{"formula": "Pd3 S1", "sg": "Cmcm", "case": "spin-orbit: if heavy", "xc": "anisotropic Eliashberg theory in r2SCAN", "anisotropic Eliashberg Tc (r2SCAN, with any spin-orbit correction) [K]": 0.0}
{"formula": "Cu", "sg": "Fm-3m", "xc": "anisotropic Eliashberg theory in r2SCAN", "anisotropic Eliashberg Tc (r2SCAN, with any spin-orbit correction) [K]": 0.0}
{"formula": "As3 N1 Nb4", "sg": "P63/mmc", "case": "spin-orbit: if heavy", "xc": "anisotropic Eliashberg theory in r2SCAN", "anisotropic Eliashberg Tc (r2SCAN, with any spin-orbit correction) [K]": 1.5}
{"formula": "Ga7 Zn1", "sg": "Pm", "case": "spin-orbit: if heavy", "xc": "anisotropic Eliashberg theory in r2SCAN", "anisotropic Eliashberg Tc (r2SCAN, with any spin-orbit correction) [K]": 0.3}
{"formula": "In3 S4", "sg": "C2/m", "case": "spin-orbit: if heavy", "xc": "anisotropic Eliashberg theory in r2SCAN", "anisotropic Eliashberg Tc (r2SCAN, with any spin-orbit correction) [K]": 3.0}
{"formula": "Be4 Cu1 Si1", "sg": "F-43m", "case": "spin-orbit: if heavy", "xc": "anisotropic Eliashberg theory in r2SCAN", "anisotropic Eliashberg Tc (r2SCAN, with any spin-orbit correction) [K]": 4.8}
{"formula": "Ba5 O4", "sg": "Immm", "case": "spin-orbit: if heavy", "xc": "anisotropic Eliashberg theory in r2SCAN", "anisotropic Eliashberg Tc (r2SCAN, with any spin-orbit correction) [K]": 0.3}
{"formula": "Ba1 C12 Li1", "sg": "P6/mmm", "case": "spin-orbit: if heavy", "xc": "anisotropic Eliashberg theory in r2SCAN", "anisotropic Eliashberg Tc (r2SCAN, with any spin-orbit correction) [K]": 0.7}
{"formula": "La2 Y1", "sg": "Cmcm", "case": "spin-orbit: if heavy", "xc": "anisotropic Eliashberg theory in r2SCAN", "remark": "relaxed again to a volume 8% larger than its try's", "anisotropic Eliashberg Tc (r2SCAN, with any spin-orbit correction) [K]": 6.8}
{"formula": "B12 Mo1 Nb3 Zr2", "sg": "P6/mmm", "case": "spin-orbit: if heavy", "xc": "anisotropic Eliashberg theory in r2SCAN", "anisotropic Eliashberg Tc (r2SCAN, with any spin-orbit correction) [K]": 11.6}
{"formula": "B4 Mo3", "sg": "Immm", "case": "spin-orbit: if heavy", "xc": "anisotropic Eliashberg theory in r2SCAN", "anisotropic Eliashberg Tc (r2SCAN, with any spin-orbit correction) [K]": 13.0}
{"formula": "Al4 Ba4 Ge3 Si1", "sg": "P-6m2", "case": "spin-orbit: if heavy", "xc": "anisotropic Eliashberg theory in r2SCAN", "anisotropic Eliashberg Tc (r2SCAN, with any spin-orbit correction) [K]": 9.4}
{"formula": "C3 Sc2 Tc2", "sg": "C2/m", "case": "spin-orbit: if heavy", "xc": "anisotropic Eliashberg theory in r2SCAN", "anisotropic Eliashberg Tc (r2SCAN, with any spin-orbit correction) [K]": 1.6}
{"formula": "H3 Li1 Ni1", "sg": "Pm-3m", "case": "spin-orbit: if heavy", "xc": "anisotropic Eliashberg theory in r2SCAN", "anisotropic Eliashberg Tc (r2SCAN, with any spin-orbit correction) [K]": 0.0}
{"formula": "Ga5 Ge1 Ni3", "sg": "P3m1", "case": "spin-orbit: if heavy", "xc": "anisotropic Eliashberg theory in r2SCAN", "anisotropic Eliashberg Tc (r2SCAN, with any spin-orbit correction) [K]": 0.4}
{"formula": "La1 Mg1 Y2", "sg": "R-3m", "case": "spin-orbit: if heavy", "xc": "anisotropic Eliashberg theory in r2SCAN", "anisotropic Eliashberg Tc (r2SCAN, with any spin-orbit correction) [K]": 2.6}
{"formula": "Ag3 Al5 Ga1", "sg": "P3m1", "case": "spin-orbit: if heavy", "xc": "anisotropic Eliashberg theory in r2SCAN", "anisotropic Eliashberg Tc (r2SCAN, with any spin-orbit correction) [K]": 1.3}
{"formula": "N1 O4 Sc5", "sg": "I4/m", "case": "spin-orbit: if heavy", "xc": "anisotropic Eliashberg theory in r2SCAN", "anisotropic Eliashberg Tc (r2SCAN, with any spin-orbit correction) [K]": 6.6}
{"formula": "TiTc3", "sg": "Fm-3m", "case": "spin-orbit: if heavy", "xc": "anisotropic Eliashberg theory in r2SCAN", "anisotropic Eliashberg Tc (r2SCAN, with any spin-orbit correction) [K]": 11.6}
{"formula": "Al8 Ba1 Ca1", "sg": "P4/mmm", "case": "spin-orbit: if heavy", "xc": "anisotropic Eliashberg theory in r2SCAN", "anisotropic Eliashberg Tc (r2SCAN, with any spin-orbit correction) [K]": 0.2}
{"formula": "ScMgRuH6", "sg": "F-43m", "case": "spin-orbit: if heavy", "xc": "anisotropic Eliashberg theory in r2SCAN", "anisotropic Eliashberg Tc (r2SCAN, with any spin-orbit correction) [K]": 35.8}
{"formula": "Ba1 N4 Nb2 Ti1", "sg": "P4/nmm", "case": "spin-orbit: if heavy", "xc": "anisotropic Eliashberg theory in r2SCAN", "anisotropic Eliashberg Tc (r2SCAN, with any spin-orbit correction) [K]": 4.6}
{"formula": "Al9 Ti1", "sg": "Cmmm", "case": "spin-orbit: if heavy", "xc": "anisotropic Eliashberg theory in r2SCAN", "anisotropic Eliashberg Tc (r2SCAN, with any spin-orbit correction) [K]": 0.1}
{"formula": "Ag1 O3 Sr2", "sg": "Immm", "case": "spin-orbit: if heavy", "xc": "anisotropic Eliashberg theory in r2SCAN", "anisotropic Eliashberg Tc (r2SCAN, with any spin-orbit correction) [K]": 0.0}
{"formula": "C3 N2 Nb2 Ti3", "sg": "P63mc", "xc": "anisotropic Eliashberg theory in r2SCAN", "anisotropic Eliashberg Tc (r2SCAN, with any spin-orbit correction) [K]": 4.8}
{"formula": "N4 Ti1 Zr3", "sg": "P-3m1", "xc": "anisotropic Eliashberg theory in r2SCAN", "anisotropic Eliashberg Tc (r2SCAN, with any spin-orbit correction) [K]": 0.0}
{"formula": "C2 Ti1 V1", "sg": "Pmmn", "case": "spin-orbit: if heavy", "xc": "anisotropic Eliashberg theory in r2SCAN", "anisotropic Eliashberg Tc (r2SCAN, with any spin-orbit correction) [K]": 13.6}
{"formula": "Ga1 Mg6 Si2", "sg": "P-3m1", "case": "spin-orbit: if heavy", "xc": "anisotropic Eliashberg theory in r2SCAN", "anisotropic Eliashberg Tc (r2SCAN, with any spin-orbit correction) [K]": 0.0}
{"formula": "B2 Li1 Mg1", "sg": "R3m", "case": "spin-orbit: if heavy", "xc": "anisotropic Eliashberg theory in r2SCAN", "anisotropic Eliashberg Tc (r2SCAN, with any spin-orbit correction) [K]": 40.1}
{"formula": "C1 Ca1 N2 Nb2", "sg": "P63/mmc", "case": "spin-orbit: if heavy", "xc": "anisotropic Eliashberg theory in r2SCAN", "anisotropic Eliashberg Tc (r2SCAN, with any spin-orbit correction) [K]": 7.7}
{"formula": "tetragonal Mo5Si3", "case": "spin-orbit: if heavy", "xc": "anisotropic Eliashberg theory in r2SCAN", "anisotropic Eliashberg Tc (r2SCAN, with any spin-orbit correction) [K]": 1.5}
{"formula": "Ag1 Cu7", "sg": "Pmmm", "xc": "anisotropic Eliashberg theory in r2SCAN", "anisotropic Eliashberg Tc (r2SCAN, with any spin-orbit correction) [K]": 0.0}